Calculated properties

r²SCAN predicts that KRh$_2$As$_2$ (No. 139) has a bulk modulus of 53 GPa.

r²SCAN+rVV10 predicts that AgAuHgP$_2$ (No. 63) has a bulk modulus of 76 GPa.

GGA-PBE gives HfTa2V6 (Imma) a bulk modulus of 176 GPa.

r²SCAN predicts that PbEuZr2O6 (Imm2) has a bulk modulus of 161 GPa.

r²SCAN predicts that Th3Ir2ZnGa3 (P-62m) (no spin) has a bulk modulus of 119 GPa.

r²SCAN gives GdRh$_2$Si (No. 166) a bulk modulus of 163 GPa.

In the lab, CuAlS2 (chalcopyrite, I-42d) shows a bulk modulus of 94 GPa. r²SCAN gives CuAlS$_2$ (No. 33) a bulk modulus of 87 GPa.

r²SCAN+rVV10 gives TaO$_2$Br (No. 63) a bulk modulus of 66 GPa.

r²SCAN predicts that CaRh2As2 (I4/mmm) has a bulk modulus of 105 GPa.

r²SCAN predicts that TaCr2 (P63/mmc) has a bulk modulus of 260 GPa.

r²SCAN+rVV10 gives RbMn$_2$AlO$_6$ (No. 10) a bulk modulus of 76 GPa.

r²SCAN+rVV10 predicts that YThPSe3 (P21/m) has a bulk modulus of 83 GPa.

GGA-PBE predicts that YZr2Cu4Si4 (Immm) has a bulk modulus of 131 GPa.

r²SCAN predicts that SrBC2Br (P21) has a bulk modulus of 76 GPa.

r²SCAN predicts that Sr$_2$LaVO$_6$ (No. 36) has a bulk modulus of 75 GPa.

r²SCAN predicts that pyrite-type RuTe$_2$ has a bulk modulus of 120 GPa.

GGA-PBE gives TmIr$_3$B$_4$ (No. 176) a bulk modulus of 254 GPa.

GGA-PBE predicts that MnBeB (No. 189) has a bulk modulus of 257 GPa.

r²SCAN gives Al4Mo3O3N6 (P321) a bulk modulus of 270 GPa.

r²SCAN predicts that AgBiF$_4$ (No. 123) has a bulk modulus of 81 GPa.

r²SCAN gives LaSCl (No. 14) a bulk modulus of 51 GPa.

r²SCAN+rVV10 predicts that AgHg$_2$AlSe$_4$ (No. 121) has a bulk modulus of 56 GPa.

r²SCAN predicts that MnCoBe4 (F-43m) has a bulk modulus of 150 GPa.

r²SCAN gives CaLa$_4$MgAg$_4$ (No. 83) a bulk modulus of 47 GPa.

Experimentally, TeO2 (P41212) has a bulk modulus of 46 GPa. r²SCAN+rVV10 predicts that TeO$_2$ (No. 14) has a bulk modulus of 36 GPa.

r²SCAN+rVV10 predicts that NaLiB$_2$O$_4$ (No. 146) has a bulk modulus of 56 GPa.

GGA-PBE gives MoSi2-type Ti$_2$Zn a bulk modulus of 112 GPa.

r²SCAN predicts that Lu$_4$Ge$_2$O (No. 139) has a bulk modulus of 95 GPa.

r²SCAN gives CeNiGa (No. 189) a bulk modulus of 101 GPa.

r²SCAN predicts that ScNbBe$_2$Si$_2$ (No. 187) (non-spin-polarized) has a bulk modulus of 135 GPa.

r²SCAN predicts that Ag$_2$ZnSiO$_4$ (No. 7) has a bulk modulus of 113 GPa.

r²SCAN+U gives MnVO$_4$ (No. 65) a bulk modulus of 246 GPa.